r²SCAN predicts that orthorhombic Sc₆MnRh₅ intermetallic [Immm] has a nearest neighbours (Sc–Rh) of 2.76 Å and a nearest neighbours (Sc–Mn) of 2.84 Å.
r²SCAN gives orthorhombic SrCuSn intermetallic [Imm2] a nearest neighbours (Cu–Sn) of 2.72 Å, a nearest neighbours (Sr–Cu) of 3.18 Å and a nearest neighbours (Sr–Sn) of 3.28 Å.
r²SCAN predicts that rhombohedral Mg₄Ag₃Au intermetallic [R3̄m] has a nearest neighbours (Mg–Au) of 2.81 Å and a nearest neighbours (Mg–Ag) of 2.82 Å.
r²SCAN gives tetragonal CaCu₈P₄ (calcium copper phosphide) [I4/m] a nearest neighbours (Cu–P) of 2.24 Å and a nearest neighbours (Ca–P) of 3.27 Å.
r2SCAN+rVV10 gives cubic Ac₃SnN (actinium tin nitride) [Pm3̄m] a nearest neighbours (Ac–N) of 2.65 Å and a nearest neighbours (Ac–Sn) of 3.75 Å.
r²SCAN predicts that K2PuAs2O6 [C2/m] has a nearest neighbours (As–O) of 1.76 Å, a nearest neighbours (Pu–O) of 2.22 Å and a nearest neighbours (K–O) of 2.90 Å.
r2SCAN+rVV10 gives monoclinic C₁₄H₁₀Cl₄ [P2₁] a nearest neighbours (C–H) of 1.08 Å, a nearest neighbours (C–C) of 1.39 Å and a nearest neighbours (C–Cl) of 1.74 Å.
r2SCAN+rVV10 predicts that tetragonal As3 La4 Se1 [I4/mmm] has a nearest neighbours (La–As) of 3.03 Å and a nearest neighbours (La–Se) of 3.07 Å.
r²SCAN predicts that Ti6RuSb2 [P-62m] has a nearest neighbours (Ti–Ru) of 2.50 Å and a nearest neighbours (Ti–Sb) of 2.83 Å.
r²SCAN predicts that monoclinic Na₅AgS₃ (sodium silver sulfide) [C2/c] has a nearest neighbours (Ag–S) of 2.69 Å and a nearest neighbours (Na–S) of 2.75 Å.
r2SCAN+rVV10 predicts that rhombohedral ZnPt₃O₈ (zinc platinum oxide) [R3̄m] has a nearest neighbours (Pt–O) of 1.98 Å and a nearest neighbours (Zn–O) of 2.08 Å.
r²SCAN gives LaPd4Sn12 [Im-3] a nearest neighbours (Pd–Sn) of 2.67 Å and a nearest neighbours (La–Sn) of 3.60 Å.